Relaxed structures from a DFT study of MeOH adsorbed on α-quartz SiO2(10-10) with 7.6 vicinal silanols per nm²

They can include metastable forms and reference structures, such as a clean host or a free molecule. Learned potentials proposed many of the starting structures, and made any amorphous part.

A slab (CH24O71Si30), relaxed in r2SCAN+rVV10 with the first 50 atoms held:
126
Lattice="11.1211 0 0 0.9374 11.7659 0 0 0 26" pbc="T T F"
O 2.27 1.44 5
O 9.13 3.794 5
O 4.869 6.147 5
O 11.729 8.5 5
O 7.468 10.853 5
H 1.326 1.627 5.058
H 8.186 3.98 5.058
H 3.925 6.333 5.058
H 10.785 8.686 5.058
H 6.524 11.04 5.058
H 9.507 0.821 5.15
H 5.245 3.174 5.15
H 0.985 5.527 5.15
H 7.845 7.88 5.15
H 3.584 10.234 5.15
O 10.154 1.363 5.607
O 5.894 3.716 5.607
O 1.633 6.069 5.607
O 8.493 8.422 5.607
O 4.232 10.776 5.607
Si 2.844 0.477 6.166
Si 9.704 2.83 6.166
Si 5.443 5.183 6.166
Si 1.182 7.536 6.166
Si 8.042 9.889 6.166
O 4.239 1.069 6.729
O 11.099 3.422 6.729
O 6.838 5.776 6.729
O 2.577 8.129 6.729
O 9.437 10.482 6.729
O 1.736 0.404 7.335
O 8.596 2.757 7.335
O 4.335 5.111 7.335
O 11.195 7.464 7.335
O 6.935 9.817 7.335
O 6.589 1.14 7.897
O 2.328 3.493 7.897
O 9.188 5.846 7.897
O 4.928 8.199 7.897
O 11.788 10.553 7.897
Si 5.005 1.33 8.123
Si 0.744 3.684 8.123
Si 7.604 6.037 8.123
Si 3.343 8.39 8.123
Si 10.203 10.743 8.123
Si 8.002 1.723 8.425
Si 3.741 4.076 8.425
Si 10.601 6.429 8.425
Si 6.34 8.782 8.425
Si 2.079 11.135 8.425
O 4.744 2.836 8.65
O 9.008 0.483 8.652
O 0.482 5.189 8.653
O 7.342 7.541 8.653
O 3.082 9.895 8.65
O 4.455 0.286 9.23
O 11.321 2.631 9.213
O 7.051 4.99 9.224
O 2.799 7.346 9.226
O 9.611 9.687 9.191
O 0.956 0.154 9.82
O 7.805 2.504 9.817
O 3.557 4.871 9.817
O 10.385 7.211 9.814
O 6.13 9.567 9.819
Si 0.673 1.64 10.39
Si 7.465 3.97 10.403
Si 3.204 6.334 10.411
Si 10.011 8.678 10.38
Si 5.817 11.039 10.415
O 2.033 2.217 11.061
O 8.794 4.533 11.138
O 11.318 9.279 11.112
O 7.146 11.607 11.135
O 4.505 6.906 11.195
O 6.215 3.835 11.413
O 1.92 6.201 11.382
O 8.753 8.536 11.378
O 4.574 10.918 11.446
O 10.595 1.57 11.457
O 8.61 0.008 12.205
O 2.58 9.301 12.219
O 4.303 2.288 12.436
O 11.139 4.641 12.404
Si 7.028 0.184 12.488
Si 2.719 2.562 12.484
Si 9.549 4.882 12.521
O 6.845 7.044 12.463
Si 1.011 9.591 12.462
Si 10.042 0.617 12.642
Si 5.254 7.263 12.582
Si 3.985 10.001 12.641
Si 5.767 2.943 12.694
Si 1.471 5.318 12.662
Si 8.328 7.67 12.683
O 6.797 1.725 12.91
O 2.523 4.112 12.866
O 9.346 6.436 12.882
O 11.989 11.144 12.868
O 5.014 8.809 12.987
O 2.069 1.617 13.656
O 8.995 3.929 13.728
O 11.607 8.635 13.681
O 7.547 10.954 13.683
O 4.721 6.285 13.78
H 2.509 0.024 13.895
H 1.145 1.755 13.92
H 10.672 8.685 13.944
H 8.178 9.493 13.949
O 10.099 1.456 14.024
H 9.666 2.334 14.026
O 5.92 3.849 14.026
H 8.059 3.991 13.983
H 5.472 4.719 14.035
O 1.622 6.208 14.002
H 3.779 6.311 14.016
H 1.195 7.091 13.998
O 8.546 8.573 14.003
O 3.82 10.883 13.991
H 6.905 11.171 14.447
H 5.092 11.092 15.148
O 5.947 11.215 15.61
H 6.149 9.144 15.828
C 6.181 10.061 16.423
H 7.172 10.167 16.859
H 5.442 10.005 17.224

A slab (CH24O71Si30), relaxed in r2SCAN+rVV10 with the first 50 atoms held:
126
Lattice="11.1211 0 0 0.9374 11.7659 0 0 0 26" pbc="T T F"
O 2.27 1.44 5
O 9.13 3.794 5
O 4.869 6.147 5
O 11.729 8.5 5
O 7.468 10.853 5
H 1.326 1.627 5.058
H 8.186 3.98 5.058
H 3.925 6.333 5.058
H 10.785 8.686 5.058
H 6.524 11.04 5.058
H 9.507 0.821 5.15
H 5.245 3.174 5.15
H 0.985 5.527 5.15
H 7.845 7.88 5.15
H 3.584 10.234 5.15
O 10.154 1.363 5.607
O 5.894 3.716 5.607
O 1.633 6.069 5.607
O 8.493 8.422 5.607
O 4.232 10.776 5.607
Si 2.844 0.477 6.166
Si 9.704 2.83 6.166
Si 5.443 5.183 6.166
Si 1.182 7.536 6.166
Si 8.042 9.889 6.166
O 4.239 1.069 6.729
O 11.099 3.422 6.729
O 6.838 5.776 6.729
O 2.577 8.129 6.729
O 9.437 10.482 6.729
O 1.736 0.404 7.335
O 8.596 2.757 7.335
O 4.335 5.111 7.335
O 11.195 7.464 7.335
O 6.935 9.817 7.335
O 6.589 1.14 7.897
O 2.328 3.493 7.897
O 9.188 5.846 7.897
O 4.928 8.199 7.897
O 11.788 10.553 7.897
Si 5.005 1.33 8.123
Si 0.744 3.684 8.123
Si 7.604 6.037 8.123
Si 3.343 8.39 8.123
Si 10.203 10.743 8.123
Si 8.002 1.723 8.425
Si 3.741 4.076 8.425
Si 10.601 6.429 8.425
Si 6.34 8.782 8.425
Si 2.079 11.135 8.425
O 9.006 0.483 8.654
O 4.745 2.836 8.651
O 0.482 5.188 8.654
O 7.344 7.542 8.651
O 3.082 9.895 8.651
O 4.46 0.287 9.235
O 11.312 2.633 9.214
O 7.058 4.992 9.225
O 2.791 7.34 9.216
O 9.631 9.69 9.203
O 0.947 0.152 9.819
O 7.805 2.514 9.819
O 3.543 4.861 9.817
O 10.393 7.212 9.816
O 6.123 9.56 9.818
Si 0.644 1.632 10.39
Si 7.494 3.988 10.405
Si 3.208 6.332 10.4
Si 10.047 8.684 10.391
Si 5.827 11.034 10.415
O 1.994 2.204 11.079
O 8.827 4.552 11.133
O 4.53 6.89 11.147
O 11.368 9.27 11.111
O 7.196 11.577 11.09
O 10.551 1.544 11.443
O 6.249 3.895 11.433
O 1.942 6.212 11.394
O 8.794 8.557 11.398
O 4.62 10.932 11.479
O 2.64 9.315 12.23
O 4.323 2.272 12.343
O 9.547 11.706 12.267
O 11.164 4.656 12.414
O 6.878 6.988 12.379
Si 7.025 0.178 12.46
Si 2.738 2.545 12.468
Si 9.577 4.911 12.519
Si 5.29 7.229 12.531
Si 1.072 9.591 12.458
Si 5.772 2.936 12.643
Si 10.043 0.592 12.65
Si 1.507 5.314 12.668
Si 8.322 7.673 12.673
Si 4.057 9.996 12.684
O 6.839 1.744 12.826
O 2.553 4.099 12.849
O 9.368 6.461 12.901
O 5.073 8.767 12.94
O 0.893 11.141 12.87
O 2.166 1.612 13.682
O 9.02 3.945 13.721
O 4.762 6.23 13.72
O 11.67 8.627 13.677
O 7.39 11.048 13.687
O 10.092 1.451 14.021
H 1.24 1.705 13.953
H 9.697 2.346 13.99
O 5.839 3.751 14.048
H 8.088 4.012 13.975
H 5.426 4.643 14.047
O 1.67 6.189 14.017
H 3.834 6.304 13.996
H 1.255 7.078 14.014
O 8.423 8.573 14.006
H 10.749 8.705 13.965
H 7.992 9.457 13.991
H 3.628 11.736 14.014
O 3.94 10.814 14.056
H 6.985 11.573 14.428
H 5.35 1.777 15.32
H 7.691 1.653 15.518
O 5.722 0.944 15.635
C 6.983 1.244 16.244
H 7.376 0.306 16.63
H 6.857 1.946 17.07
